First-principles data

formula & symmetry & system & functional & remark & result \\
\hline
L21 UNi$_{2}$In & - & (110) surface plane, 4.5 Å film & GGA-PBEsol & - & electronic DOS in a window of about ±0.2 eV centered on the Fermi energy 2.481 states/eV per atom; degree of spin polarisation around E$_{F}$ 71.76 %; largest single-site spin moment (m$_{max}$) 1.794 μ_B \\
AgCu$_{6}$ & Immm, no. 71 & (010) surface plane, 7.0 Å film & vdW-DF-cx & doubtful & electronic DOS in a window of about ±0.2 eV centered on the Fermi energy 0.291 states/eV per atom \\
PdCo$_{3}$SiGe$_{3}$ & Cm, no. 8 & (010) surface plane, 8.9 Å film & GGA-PBEsol & - & electronic DOS in a window of about ±0.2 eV centered on the Fermi energy 0.645 states/eV per atom \\
CoCuSn$_{6}$ & R$\bar{3}$, no. 148 & (10$\bar{1}$0) surface plane, 8.8 Å film & HSE06 hybrid DFT & - & electronic DOS in a window of about ±0.2 eV centered on the Fermi energy 0.360 states/eV per atom \\
Co4InO8 & F-43m & (001) surface, 12.2 Å film & LDA+U & - & electronic DOS in a window of about ±0.2 eV centered on the Fermi energy 0.312 states/eV per atom; degree of spin polarisation around E$_{F}$ 70.76 %; largest single-site spin moment (m$_{max}$) 1.442 μ_B \\
AuCu3-type YPd$_{3}$ & - & (111) surface plane, 4.7 Å film & r2SCAN meta-GGA & - & electronic DOS in a window of about ±0.2 eV centered on the Fermi energy 0.447 states/eV per atom \\
Sr$_{2}$PtIn$_{6}$ & P$\bar{3}$m1, no. 164 & - & GGA-PBEsol & doubtful & electronic DOS in a window of about ±0.2 eV centered on the Fermi energy 0.581 states/eV per atom \\
VRhAs & - & (100)-oriented slab, about 12 Å thick, with Bi for the outermost As & r2SCAN meta-GGA & - & electronic DOS in a window of about ±0.2 eV centered on the Fermi energy 0.654 states/eV per atom; degree of spin polarisation around E$_{F}$ 9.46 %; largest single-site spin moment (m$_{max}$) 1.863 μ_B \\
Y$_{2}$CuAl$_{3}$ & Cm, no. 8 & - & vdW-DF3-opt1 & - & electronic DOS in a window of about ±0.2 eV centered on the Fermi energy 0.679 states/eV per atom \\
SrPtAl$_{2}$ & R$\bar{3}$m, no. 166 & (10$\bar{1}$0) surface plane, 9.9 Å film & SOGGA & - & electronic DOS in a window of about ±0.2 eV centered on the Fermi energy 0.568 states/eV per atom \\
CaRu2As2 & I4/mmm & (100) surface, 8.3 Å film & r2SCAN meta-GGA & - & electronic DOS in a window of about ±0.2 eV centered on the Fermi energy 0.524 states/eV per atom \\
Au$_{2}$SbTe & R$\bar{3}$m, no. 166 & (11$\bar{2}$0) surface plane, 8.1 Å film & HSE06 hybrid DFT & doubtful & electronic DOS in a window of about ±0.2 eV centered on the Fermi energy 0.396 states/eV per atom \\
CaAu$_{2}$GaAl & I$\bar{4}$m2, no. 119 & - & HSE06 hybrid DFT & - & electronic DOS in a window of about ±0.2 eV centered on the Fermi energy 0.396 states/eV per atom \\
Nb$_{4}$V$_{2}$Mo$_{3}$ & P$\bar{3}$m1, no. 164 & - & HISS & - & electronic DOS in a window of about ±0.2 eV centered on the Fermi energy 0.862 states/eV per atom \\
DyTiGe & - & (001)-oriented slab, about 8 Å thick, with Lu for the outermost Dy & HSEsol & - & electronic DOS in a window of about ±0.2 eV centered on the Fermi energy 0.453 states/eV per atom \\
MgScIr$_{2}$Ga$_{2}$ & - & (11$\bar{2}$0)-oriented slab, about 9 Å thick & TM & doubtful & electronic DOS in a window of about ±0.2 eV centered on the Fermi energy 0.442 states/eV per atom \\